Calculated properties

DFT (PBEsol) predicts that a slab model of the (101̄1) surface of In₄AuNi₂ (about 7 Å thick (on the ordered crystal's own axes)) has a D(E) averaged from about 0.2 eV below to about 0.2 eV above EF of 0.585 states/eV per atom.
HSE06 hybrid DFT predicts that a substitutional lead impurity at the bismuth site (next to 3 Bi and 3 Se) in trigonal BiSnSe (#156) (1 in 8) (remark: doubtful: it includes the strain energy of another functional's geometry) has a substitution energy E_sub of 0.27 eV.